First-principles data

| Formula | Symmetry | Method | Result |
|---|---|---|---|
| monoclinic La₆Bi₃SbTe₂ | #12 | r2SCAN+rVV10 | barycentre of the filled part of the Te 5s band referenced to the Fermi energy -12.08 eV; number of electrons in occupied 5p states per Te atom 4.4; barycentre of the filled part of the Te 5p band referenced to the Fermi energy -3.86 eV |
| RbMnGaF6 | P312 | r2SCAN+U | net magnetization 0.56 μB/atom |
| C18H12N6NiS4 | P-1 | HSE | calculated minimum direct band gap 2.12 eV; calculated band gap in the presence of spin-orbit coupling 2.09 eV |
| NaV(HPO4)2 | C2/c | HSE | calculated minimum direct band gap 3.37 eV |